Task: estimate the transition-state theory on rev-vdW-DF2//r²SCAN+rVV10 result for the reaction MoF6 → MoF5* + F* at a full inhibitor layer of bis(dimethylamino)dimethylsilane (bound by SiMe2(NMe2)2 + H* → SiC4H12N* + C2H7N; 2.1 per nm²), less one molecule per cell, on a-SiO2 (4.1 OH/nm²) (1.45 nm² surface unit cell, gas-phase pressure of 10 Pa) (remark: not checked against measurements; its electronic state is in doubt; one patch of a glass that a learned potential made; the reference layer relaxed to a lower form; the slab has a lower form; with estimated vibrations).
Answer: log10 of the rate constant from the adsorbed state in s⁻¹ at 400 °C -1.5